Task: estimate the r2SCAN result for CaY2ScAs4 (space group P2/m).
Answer: average QTAIM charge of Ca 1.40 e, average QTAIM charge of Y 1.81 e, average QTAIM charge of Sc 1.71 e and average QTAIM charge of As -1.68 e

Q: What does r2SCAN give for K3Ca(PO4)2 (space group C2/m)?
A: The average QTAIM charge of K is 0.87 e, the average QTAIM charge of Ca is 1.65 e, the average QTAIM charge of P is 3.86 e and the average QTAIM charge of O is -1.50 e.

Q: What does r2SCAN give for Na3SnSiO4(BO3) (space group P2_1/m)?
A: The average QTAIM charge of Na is 0.89 e, the average QTAIM charge of Sn is 2.62 e, the average QTAIM charge of Si is 3.32 e, the average QTAIM charge of B is 2.39 e and the average QTAIM charge of O is -1.57 e.

Task: estimate the r2SCAN+rVV10 result for C11H8N2S (space group P21).
Answer: average QTAIM charge of C 0.07 e, average QTAIM charge of H 0.09 e, average QTAIM charge of N -0.84 e and average QTAIM charge of S 0.27 e

Q: What does r2SCAN give for K3Pa2NpN6 (space group C2/m)?
A: The average QTAIM charge of K is 0.77 e, the average QTAIM charge of Pa is 2.51 e, the average QTAIM charge of Np is 2.23 e and the average QTAIM charge of N is -1.59 e.

Task: estimate the r2SCAN result for NaMg3(HAsO4)2(AsO4) (space group C2/c).
Answer: average QTAIM charge of Na 0.89 e, average QTAIM charge of Mg 1.78 e, average QTAIM charge of H 0.66 e, average QTAIM charge of As 2.86 e and average QTAIM charge of O -1.34 e

Q: What does r2SCAN give for Ba5(AsO4)2(SO4)S (space group Pm)?
A: The average QTAIM charge of Ba is 1.63 e, the average QTAIM charge of As is 2.77 e, the average QTAIM charge of S is 1.32 e and the average QTAIM charge of O is -1.36 e.

Q: What does r2SCAN+rVV10 give for KLiNpTe3 (space group P2_1/m)?
A: The average QTAIM charge of K is 0.82 e, the average QTAIM charge of Li is 0.87 e, the average QTAIM charge of Np is 1.71 e and the average QTAIM charge of Te is -1.13 e.

Task: estimate the r2SCAN+U result for Ca4Mn2O7 (space group Cmce).
Answer: average QTAIM charge of Ca 1.57 e, average QTAIM charge of Mn 1.71 e and average QTAIM charge of O -1.38 e

Q: What does r2SCAN give for Sc6RhSe2 (space group P-62m)?
A: The average QTAIM charge of Sc is 1.19 e, the average QTAIM charge of Rh is -3.53 e and the average QTAIM charge of Se is -1.81 e.

Task: estimate the r2SCAN+rVV10 result for C13H8N2O5 (space group P-1).
Answer: average QTAIM charge of C 0.11 e, average QTAIM charge of H 0.12 e, average QTAIM charge of O -0.63 e and average QTAIM charge of N 0.37 e

Task: estimate the r2SCAN+rVV10 result for Ba8Bi5S (space group I-4).
Answer: average QTAIM charge of Ba 1.25 e, average QTAIM charge of Bi -1.70 e and average QTAIM charge of S -1.51 e

Q: What does r2SCAN give for ScHf2Zn2 (space group Cmcm)?
A: The average QTAIM charge of Sc is 1.40 e, the average QTAIM charge of Hf is 0.50 e and the average QTAIM charge of Zn is -1.20 e.

Q: What does r2SCAN give for Sr8Mn3N8 (space group C2/m)?
A: The average QTAIM charge of Sr is 1.43 e, the average QTAIM charge of Mn is 0.66 e and the average QTAIM charge of N is -1.68 e.

Task: estimate the r2SCAN result for SrCuAl2 (space group R3m).
Answer: average QTAIM charge of Sr 1.32 e, average QTAIM charge of Cu -2.02 e and average QTAIM charge of Al 0.35 e

Task: estimate the r2SCAN result for Ni3AsP (space group P2_1/c).
Answer: average QTAIM charge of Ni 0.17 e, average QTAIM charge of As -0.16 e and average QTAIM charge of P -0.34 e

Q: What does r2SCAN+rVV10 give for C2H6ClCuSe (space group P2_1/c)?
A: The average QTAIM charge of Cu is 0.50 e, the average QTAIM charge of C is -0.24 e, the average QTAIM charge of H is 0.08 e, the average QTAIM charge of Se is 0.21 e and the average QTAIM charge of Cl is -0.68 e.

Task: estimate the r2SCAN result for CaAuIn4 (space group Cmcm).
Answer: average QTAIM charge of Ca 1.39 e, average QTAIM charge of Au -1.29 e and average QTAIM charge of In -0.03 e

Task: estimate the r2SCAN+U result for CsFe2F6 (space group C2/m).
Answer: average QTAIM charge of Cs 0.95 e, average QTAIM charge of Fe 1.89 e and average QTAIM charge of F -0.79 e

Task: estimate the r2SCAN result for V3Ni2N (space group P4_132).
Answer: average QTAIM charge of V 1.08 e, average QTAIM charge of Ni -0.77 e and average QTAIM charge of N -1.71 e

Q: What does r2SCAN+rVV10 give for KSr2YBr8 (space group P2/m)?
A: The average QTAIM charge of K is 0.85 e, the average QTAIM charge of Sr is 1.60 e, the average QTAIM charge of Y is 2.12 e and the average QTAIM charge of Br is -0.77 e.

Task: estimate the r2SCAN result for Hf2Te (space group C2/m).
Answer: average QTAIM charge of Hf 0.60 e and average QTAIM charge of Te -1.21 e

Task: estimate the r2SCAN result for Ag3BiCd2O6 (space group C2/m).
Answer: average QTAIM charge of Ag 0.53 e, average QTAIM charge of Bi 2.54 e, average QTAIM charge of Cd 1.33 e and average QTAIM charge of O -1.13 e

Task: estimate the r2SCAN result for Cm2SeF4 (space group R-3m).
Answer: Bader partial charge averaged over Cm sites 2.21 e, average QTAIM charge of Se -1.24 e and average QTAIM charge of F -0.80 e